Computed values

The (110) surface of ScVFe2 [P4/mmm] (10.3 Å film) was studied in vdW-DF3-opt2, where its density of states within about 0.2 eV of the Fermi level equals 0.930 states/eV per atom.
Within r2SCAN meta-GGA, the (100) face of monoclinic V-Mo compound V5Mo2 [C2/m, no. 12] (13.4 Å slab) is found to have a surface energy of 3.1 J/m².
Within DFT (PBEsol), the (001) face of monoclinic titanium manganese oxide (TiMnO4) [P2/c, no. 13] (4.9 Å slab) (remark: not the ground state) is found to have a largest spin moment on one atom of 2.358 μB.
Within rev-vdW-DF2, the (010) face of orthorhombic V-Cr compound VCr5 [Cmmm, no. 65] (6.0 Å slab) (remark: doubtful: it includes the strain energy of another functional's geometry) is found to have a surface energy of 3.7 J/m².
The (11-20) face of trigonal indium tin antimonide (InSnSb) [P3m1, no. 156] (6.4 Å slab) was studied in r2SCAN meta-GGA, where its mean distance to the nearest neighbour equals 2.946 Å, its distance between the film's outermost nuclei equals 4.568 Å and its shortest distance between two atoms equals 2.900 Å.
The neutral O interstitial in monoclinic magnesium nickel fluoride (MgNiF5) [C2/c, no. 15] (cell size N_atoms = 28) was studied in r2SCAN meta-GGA (remark: not the ground state), where its largest shift of a host atom equals 1.244 Å.
Within DFT (PBEsol), the (0001) face of rhombohedral Sn2Se3 (tin sesquiselenide) [R-3c, no. 167] (9.7 Å slab) is found to have a work function of 4.7 eV.
orthorhombic MgZn2S2Se [Imm2, no. 44] was studied in vdW-DF2, where its mean electron mass equals 0.17 electron masses.
The (11-20) surface of Ti4GaSn [P-6m2] (9.2 Å film) was studied in r2SCAN meta-GGA, where its calculated band gap equals 0.0 eV.
CaMnF6 [R-3] was studied in DFT-LDA, where its largest spin moment on one atom equals 2.627 μB.
monoclinic Mg3CdZnS3Se2 [Cm, no. 8] was studied in r2SCAN meta-GGA, where its hole mass (harmonic mean over directions) equals 0.564 m_e and its energy of mixing from Cd4ZnS3Se2 and Mg4ZnS3Se2 in the Cm structure equals 4.272 meV/atom.
Within r2SCAN meta-GGA, the (100) face of tetragonal LaPdGe2Si [I4mm, no. 107] (4.4 Å slab) (remark: doubtful) is found to have a density of states within about 0.2 eV of the Fermi level of 0.471 states/eV per atom.
A neutral Sn vacancy (site 1 of 2) in rhombohedral tin bismuth telluride (Sn4BiTe5) [R-3m, no. 166] (cell size N_atoms = 30) was studied in vdW-DF-cx, where its density of states within about 0.4 eV of the Fermi level equals 0.293 states/eV per atom.
Within DFT (PBEsol), the (010) surface of NaLiZnSe2 [C2/m] (8.1 Å film) is found to have an ionization potential of 4.8 eV.
Ti6PtGe2 [P-62m] was studied in GAM (remark: doubtful: it includes the strain energy of another functional's geometry), where its energy of formation equals -0.5 eV per atom.
The (10-10) surface of MgZrSe2 [P63/mmc] (9.6 Å film) was studied in HISS (remark: doubtful: it includes the strain energy of another functional's geometry), where its surface energy equals 1.1 J/m².